Computed values

Compound; Space group; System; experimental value; Theory; Remark; Result
Cd3Hg2STe4; R3m; -; -; Stillinger-Weber (force field); -; "shear modulus (Hill average) 19.72 GPa; Young's modulus (Hill average) 51.77 GPa; elastic constant C11 74.27 GPa; elastic constant C12 32.60 GPa; elastic constant C13 30.54 GPa; elastic constant C33 78.25 GPa"
SnSi4CGe4; I-4m2; -; -; MACE-MPA-0 (machine-learned potential); -; "shear modulus (Hill average) 23.04 GPa; Young's modulus (Hill average) 62.67 GPa; elastic constant C11 107.3 GPa; elastic constant C12 43.30 GPa; elastic constant C13 66.52 GPa; elastic constant C33 109.9 GPa"
Be2Si2P3Bi; C2; -; -; PBEsol; -; "shear modulus (Hill average) 57.11 GPa; Young's modulus (Hill average) 139.4 GPa; Poisson's ratio (Hill average) 0.220; longitudinal speed of sound in a polycrystal 6.167 km/s; transverse speed of sound in a polycrystal 3.694 km/s"
CuCdZn2O4; P3m1; -; -; MACE-MPA-0 (machine-learned potential); -; "shear modulus (Hill average) 23.83 GPa; Young's modulus (Hill average) 66.78 GPa; elastic constant C11 144.6 GPa; elastic constant C12 95.97 GPa; elastic constant C13 87.97 GPa; elastic constant C33 184.3 GPa"
Fe4Co3NiB4; Amm2; -; -; PET-OMat-S (machine-learned potential); -; "shear modulus (Hill average) 117.2 GPa; Young's modulus (Hill average) 301.8 GPa; Poisson's ratio (Hill average) 0.288; longitudinal speed of sound in a polycrystal 7.080 km/s; transverse speed of sound in a polycrystal 3.862 km/s; elastic Debye temperature 620.1 K"
AgCu2PSe4; P-42m; -; -; MACE-MPA-0 (machine-learned potential); -; "shear modulus (Hill average) 5.95 GPa; Young's modulus (Hill average) 15.89 GPa; elastic constant C11 26.38 GPa; elastic constant C12 10.38 GPa; elastic constant C13 9.66 GPa; elastic constant C33 32.67 GPa"
Sb2Se3; P-3m1; -; -; r2SCAN+D3(BJ); -; "shear modulus (Hill average) 17.19 GPa; Young's modulus (Hill average) 44.23 GPa; elastic constant C11 84.12 GPa; elastic constant C12 28.07 GPa; elastic constant C13 17.24 GPa"
Pd3Co2; Cmmm; -; -; PET-OMat-S (machine-learned potential); -; "shear modulus (Hill average) 63.59 GPa; Young's modulus (Hill average) 168.9 GPa; Poisson's ratio (Hill average) 0.328; longitudinal speed of sound in a polycrystal 4.855 km/s; transverse speed of sound in a polycrystal 2.456 km/s; elastic Debye temperature 342.0 K"
Hf3TaNi4; P4/mmm; -; -; MACE-MPA-0 (machine-learned potential); -; "shear modulus (Hill average) 37.09 GPa; Young's modulus (Hill average) 102.3 GPa; elastic constant C11 188.2 GPa; elastic constant C12 126.4 GPa; elastic constant C13 119.0 GPa; elastic constant C33 164.0 GPa"
Co4Cu3; I4/mmm; -; -; EAM (force field); -; "shear modulus (Hill average) 59.03 GPa; Young's modulus (Hill average) 155.6 GPa; elastic constant C11 252.3 GPa; elastic constant C12 59.98 GPa; elastic constant C13 120.0 GPa; elastic constant C33 179.8 GPa"
MgZn2Hg2Te5; Imm2; -; -; PET-OMat-S (machine-learned potential); -; "shear modulus (Hill average) 15.85 GPa; Young's modulus (Hill average) 41.55 GPa; Poisson's ratio (Hill average) 0.311; longitudinal speed of sound in a polycrystal 3.115 km/s; transverse speed of sound in a polycrystal 1.633 km/s; elastic Debye temperature 168.9 K"
SnCdSSe; P2/m; -; -; MACE-MPA-0 (machine-learned potential); -; "shear modulus (Hill average) 19.60 GPa; Young's modulus (Hill average) 52.84 GPa; Poisson's ratio (Hill average) 0.348; longitudinal speed of sound in a polycrystal 3.808 km/s; transverse speed of sound in a polycrystal 1.837 km/s; elastic Debye temperature 211.8 K"
Mn2IrN; P-6m2; -; -; SevenNet-0 (machine-learned potential); -; "shear modulus (Hill average) 33.11 GPa; Young's modulus (Hill average) 95.83 GPa; elastic constant C11 362.9 GPa; elastic constant C12 285.9 GPa; elastic constant C13 262.0 GPa; elastic constant C33 379.9 GPa"
In2Ti2O7; C2/m; -; -; SevenNet-l3i5 (machine-learned potential); -; "shear modulus (Hill average) 39.46 GPa; Young's modulus (Hill average) 106.8 GPa; Poisson's ratio (Hill average) 0.353; longitudinal speed of sound in a polycrystal 6.109 km/s; transverse speed of sound in a polycrystal 2.913 km/s; elastic Debye temperature 402.8 K"
Se; P2_1; -; Se (amorphous): shear modulus 3.76 GPa (ultrasonic sound velocity), Young's modulus 10 GPa, Poisson's ratio 0.327 (derived from measured elastic constants); PET-OMAD-S+D3(BJ) (machine-learned potential); doubtful; "shear modulus (Hill average) 22.83 GPa; Young's modulus (Hill average) 55.42 GPa; Poisson's ratio (Hill average) 0.214"
MgZrS2; P63/mmc; -; -; PBEsol; -; "shear modulus (Hill average) 68.56 GPa; Young's modulus (Hill average) 169.9 GPa; elastic constant C11 184.8 GPa; elastic constant C12 57.15 GPa; elastic constant C13 71.30 GPa"
CaIn; Pm-3m; on the lattice of CaLi; -; SevenNet-0 (machine-learned potential); -; "shear modulus (Hill average) 7.36 GPa; Young's modulus (Hill average) 20.05 GPa; elastic constant C11 29.39 GPa; elastic constant C12 21.46 GPa; elastic constant C44 11.14 GPa; Poisson's ratio (Hill average) 0.361"
ScZr2Ag3Al3; Amm2; -; -; PET-MAD-S 1.6 (machine-learned potential); -; "shear modulus (Hill average) 49.30 GPa; Young's modulus (Hill average) 127.6 GPa; Poisson's ratio (Hill average) 0.294; longitudinal speed of sound in a polycrystal 5.204 km/s; transverse speed of sound in a polycrystal 2.809 km/s; elastic Debye temperature 351.9 K"
TiAgGa; P6_3/mmc; -; -; MACE-MPA-0 (machine-learned potential); -; "shear modulus (Hill average) 35.14 GPa; Young's modulus (Hill average) 94.19 GPa; elastic constant C11 179.4 GPa; elastic constant C12 117.3 GPa; elastic constant C13 48.74 GPa; elastic constant C33 132.8 GPa"
MnCoNi2; C2/m; -; -; PET-OMat-S (machine-learned potential); -; "shear modulus (Hill average) 73.58 GPa; Young's modulus (Hill average) 186.8 GPa; Poisson's ratio (Hill average) 0.270; longitudinal speed of sound in a polycrystal 5.247 km/s; transverse speed of sound in a polycrystal 2.947 km/s; elastic Debye temperature 434.7 K"
Ta4MnRu; Pmmn; -; -; PET-OMat-S (machine-learned potential); -; "shear modulus (Hill average) 86.83 GPa; Young's modulus (Hill average) 231.0 GPa; Poisson's ratio (Hill average) 0.330; longitudinal speed of sound in a polycrystal 4.770 km/s; transverse speed of sound in a polycrystal 2.403 km/s; elastic Debye temperature 317.1 K"
CuZnAs; P6_3mc; -; -; PET-OMat-S (machine-learned potential); -; "shear modulus (Hill average) 25.06 GPa; Young's modulus (Hill average) 67.11 GPa; elastic constant C11 145.2 GPa; elastic constant C12 67.18 GPa; elastic constant C13 38.82 GPa; elastic constant C33 82.69 GPa"
RbVN2; Fd-3m; -; -; LDA; -; "shear modulus (Hill average) 34.86 GPa; Young's modulus (Hill average) 95.11 GPa; elastic constant C11 146.2 GPa; elastic constant C12 102.2 GPa; elastic constant C44 47.45 GPa"
LaYTi2O6; P4/mmm; -; -; MACE-MPA-0 (machine-learned potential); -; "shear modulus (Hill average) 77.52 GPa; Young's modulus (Hill average) 207.1 GPa; elastic constant C11 354.3 GPa; elastic constant C12 144.1 GPa; elastic constant C13 133.1 GPa; elastic constant C33 362.1 GPa"